Computed values

## LuAl3C3 (lutetium aluminum carbide) (P6_3/mmc)
r2SCAN with the gap of HSE06, with independent particles results
film's extinction coefficient k at 248 nm: 1.33
film's refractive index n at 248 nm: 2.87

## Pu2Ir2Zn (Immm)
r2SCAN, with independent particles results
film's extinction coefficient k at 248 nm: 2.64
film's refractive index n at 248 nm: 1.94

## KHg12 intermetallic (Im-3)
r2SCAN, with independent particles results
film's extinction coefficient k at 248 nm: 1.97
film's refractive index n at 248 nm: 0.77

## ZnNi9O10 (zinc nickel oxide) (P-1)
r2SCAN+U with the gap of HSE06, with independent particles results
film's extinction coefficient k at 248 nm: 0.30
film's refractive index n at 248 nm: 3.32

## MnPt2Au intermetallic (P4/mmm)
r2SCAN, with independent particles results
film's extinction coefficient k at 248 nm: 2.13
film's refractive index n at 248 nm: 1.46

## SrCu2O3 (strontium copper oxide) (Cmmm)
r2SCAN+U with the gap of HSE06, with independent particles results
film's extinction coefficient k at 248 nm: 0.77
film's refractive index n at 248 nm: 1.97

## rock-salt scandium nitride (Fm-3m)
r2SCAN with the gap of HSE06, with independent particles results
film's extinction coefficient k at 248 nm: 1.05
film's refractive index n at 248 nm: 2.64

## Ti2VO5 (C2/c)
r2SCAN+U with the gap of HSE06, with independent particles results
film's extinction coefficient k at 248 nm: 0.66
film's refractive index n at 248 nm: 2.81

## Sc2Rh5ZnB2 (scandium rhodium zinc boride) (P4/mbm)
r2SCAN+rVV10, with independent particles results
film's extinction coefficient k at 248 nm: 2.44
film's refractive index n at 248 nm: 2.21

## Sc8As4S3 (C2/m)
r2SCAN, with independent particles results
film's extinction coefficient k at 248 nm: 1.72
film's refractive index n at 248 nm: 2.20

## AgSbTe2 (silver antimony telluride) (P4/mmm)
r2SCAN+rVV10, with independent particles results
film's extinction coefficient k at 248 nm: 1.86
film's refractive index n at 248 nm: 1.16

## rhombohedral aluminum carbide (R-3m)
r2SCAN with the gap of HSE06, with independent particles results
film's extinction coefficient k at 248 nm: 0.72
film's refractive index n at 248 nm: 3.82